With rVV10, we obtain for ordered AuBr0.5I0.5 (P-42_1m) a mean atomic volume of 30.5 A^3/atom.